DFT results

DD-PBE0 on HSE06 geometries predicts that the silicon-zirconium pair (SiHf–ZrHf) in ferroelectric orthorhombic HfO2 (charge -1, spin 1/2, about C1 symmetry) (remark: the electron may be partly the host's own) has a net unpaired spin on all hafnium atoms combined of 0.05 electrons, a net unpaired spin on all oxygen atoms combined of 0.35 electrons, a net unpaired spin on all silicon atoms combined of 0.60 electrons and a net unpaired spin on all zirconium atoms combined of 0.01 electrons.